DFT results

Within DFT-HSE06, a Ti_Ga center in nickel gallium oxide (I4₁/amd, No. 141) (1 of 8 replaced) (remark: doubtful) is found to have a M_tot per cell of 7 μ_B and a highest spin moment of any atom of 1.755 μ_B.